CaAu3Sn3 (P21/m), (010) slab, 9.4 Å thick by PBEsol => surface energy 0.7 J/m2
TiAl3 (I4/mmm) by r2SCAN => density of states within about 0.4 eV of the Fermi level 0.351 states/eV per atom
Zn2WMoN4 (P-6m2) by r2SCAN => lattice constant a 2.904 Å, lattice constant c 10.73 Å, density 9.884 g/cm³, mean distance to the nearest neighbour 2.132 Å, shortest distance between two atoms 2.116 Å
MoReS4 (Pc), sheet, 1 layer by r2SCAN => work function 4.5 eV
stannite copper zinc silicon sulfide, substitutional tellurium on the sulfur site (TeS), 1 of 16 replaced by PET-OMat-S (machine-learned potential) => substitution energy 1.2 eV
α-YSF (P4/nmm), Te substituting for S, 1 in 8 by HSE06 => substitution energy 2.2 eV
Sr2AgCuAs2 (P-6m2), neutral Ag-on-Cu antisite, 24-atom cell by CAM-B3LYP => calculated widest gap near the Fermi level 3.049 eV, calculated gap between filled and empty levels 3.049 eV
LaAg6Al6 (C2/m), neutral interstitial boron (B_i), simulation box of 26 atoms by r2SCAN => density of states within about 0.4 eV of the Fermi level 0.275 states/eV per atom
La2PtCuGe4 (C2) by SOGGA => density of states within about 0.4 eV of the Fermi level 0.360 states/eV per atom
Ir2PtNiAl4 (P4mm) by PBEsol (remark: without LO-TO splitting) => highest zone-center phonon 432 cm-1
YPt3P (Pm), substitutional sulfur on the phosphorus site (SP), 1 of 6 replaced by PBEsol => density of states within about 0.4 eV of the Fermi level 0.469 states/eV per atom
Pt5Al (P-62m) by r2SCAN => lattice constant a 4.801 Å, lattice constant c 4.520 Å
Sc5Si3 (P63/mcm), substitutional indium on the scandium site (InSc) (8-fold site), 1 of 30 replaced by SCAN+rVV10 (remark: doubtful: it includes the strain energy of another functional's geometry) => substitution energy 1.7 eV
CrCo2 (Cmcm), (010) slab, 12.8 Å thick by MEAM (force field) => surface energy 1.9 J/m2
La2Au2Al (P4/mbm), (100) surface, 11.8 Å film by PBEsol => work function 2.7 eV
Pt4Cu5 (I4/mmm), (001) slab, 5.7 Å thick by GAM (remark: doubtful: it includes the strain energy of another functional's geometry) => surface energy 1.6 J/m2
Pd3NiSe6 (R3), substitutional bromine on the selenium site (BrSe) (site 1 of 2), 1 of 24 replaced by mBEEF (remark: doubtful: it includes the strain energy of another functional's geometry) => substitution energy 0.2 eV
ZrMoS4 (P-3m1), substitutional nitrogen on the sulfur site (NS) (site 4 of 4), 1 of 32 replaced by HSE06 (remark: doubtful: it includes the strain energy of another functional's geometry) => substitution energy 2.5 eV
TiVMo2N4 (P3m1), substitutional tin on the vanadium site (Sn_V), 1 of 4 replaced by r²SCAN+rVV10 => substitution energy 5.6 eV
IrCo2 (P-6m2), (11-20) surface, 5.2 Å film by PBEsol (remark: not the ground state) => calculated band gap 0.0 eV
TaRh2Zn (I4/mmm), substitutional copper on the rhodium site (CuRh), 1 of 16 replaced by LDA => density of states within about 0.4 eV of the Fermi level 0.399 states/eV per atom
Fe7Pt (Im-3m), neutral iron vacancy defect (VFe) (next to 8 Fe), 32-atom simulation cell, Pt-rich chemical potentials by GAM (remark: doubtful: it includes the strain energy of another functional's geometry) => formation energy 2.6 eV
Sr2Pd5Au5 (Pmmm), substitutional indium on the gold site (InAu) (12-fold site), 1 of 10 replaced by PBEsol => substitution energy -0.5 eV
alpha-NiMoO4 (C2/m), Co substituting for Mo (site 2 of 2), 1 in 4 by r²SCAN+rVV10 (remark: doubtful: it includes the strain energy of another functional's geometry) => substitution energy 6.9 eV
HfPd9Bi2 (P4/mmm) by BLYP => density of states within about 0.4 eV of the Fermi level 0.478 states/eV per atom
α-cesium perrhenate by PBEsol => volume 21 Å³/atom
Zr2ZnC (Cmcm), (001) slab, 6.8 Å thick by r2SCAN => surface energy 1.7 J/m2
Rb4SSe (P4/mmm), (101) slab, 4.5 Å thick by HSE06 => calculated band gap 2.3 eV
MoFe2Pt3 (P4/mmm), (110) surface, 7.6 Å film by LDA => calculated band gap 0.0 eV
TiTaMoRh (F-43m), (110) slab, 4.4 Å thick by HSEsol+SOC => calculated band gap 0.0 eV
Ca3Mg2Ag (C2/m), neutral interstitial boron (B_i), simulation box of 36 atoms by LDA => density of states within about 0.4 eV of the Fermi level 0.715 states/eV per atom
Fe2NiGa (F-43m), neutral gallium on the nickel site (GaNi), 32-atom supercell, referenced to the pure elements by SevenNet-0 (machine-learned potential) => formation energy 0.6 eV